GaAl2P2As (P3m1), +1% uniaxial strain along [11-20] by DFT (PBEsol) (remark: without LO-TO splitting) -> highest zone-center phonon frequency 431 cm⁻¹
BaLaTe2 (R-3m) by vdW-DF-cx -> density of states within about 0.2 eV of the Fermi level 0.485 states/eV per atom, mean Fermi velocity 5.407 10⁵ m/s, shear modulus (Hill average) 23.24 GPa, Young's modulus (Hill average) 59.96 GPa, elastic constant C11 78.07 GPa, elastic constant C12 24.48 GPa